DFT results

According to PET-MAD-S 1.6 (machine-learned potential), monoclinic Sn2Sc2SeTe4 (space group Cm) (remark: without LO-TO splitting) has a highest zone-center phonon of 222 cm-1.
According to PET-OMat-S (machine-learned potential), cubic NbP (space group Fm-3m) has a volume of 16.5 Å³/atom.
At the DFT-PBEsol level, cubic CsBiO3 (space group Pm-3m) (-2.4% uniaxial strain along [001], other dimensions held) shows a mean distance to the nearest neighbour of 2.322 Å, a shortest distance from Bi to its first shell of neighbours of 2.119 Å and a longest distance from Bi to its first shell of neighbours of 2.171 Å.
According to SevenNet-0 (machine-learned potential), trigonal AlB3N2P2 (space group P3m1) has a formation energy of -0.49 eV/atom.
At the GFN1-xTB (tight binding) level, SnSi3Ge4 (space group Pmm2) (-1% biaxial strain in the (001) plane) shows an energy relative to the unstrained cell of 1.595 meV/atom and a mean in-plane stress, positive in tension of -1.062 GPa.
At the PET-OMat-S (machine-learned potential) level, trigonal ZrTiTaN3 (space group P3m1) shows a lowest optical phonon at the zone centre (negative if imaginary) of 111.3 cm⁻¹.
At the DFT-PBE level, KH3F4 (space group R-3c) (+4.5% uniaxial strain along [1-100]) shows a mean transverse strain of -2.325 %.
At the PET-OMat-S+D3(BJ) (machine-learned potential) level, Ga2SeS (space group P-6m2) (-0.5% biaxial strain in the (0001) plane) shows a lowest optical phonon at the zone centre (negative if imaginary) of 20.63 cm⁻¹.
According to DFT-PBEsol, RuAs (space group P63/mmc) has a volume of 15.6 Å³/atom.
According to PET-OMAD-S (machine-learned potential), hexagonal LaIn3Si2 (space group P6/mmm) has a volume of 23.7 Å³/atom.
At the DFT-PBE level, rhombohedral Mg2CdZnSe4 (space group R-3m) (remark: doubtful) shows a hole mass (harmonic mean over directions) of 0.616 m_e.
According to DFT-PBEsol, a 2D sheet of MoSSe (+1% biaxial strain in its plane) (remark: without LO-TO splitting) has a highest zone-center phonon of 438 cm-1.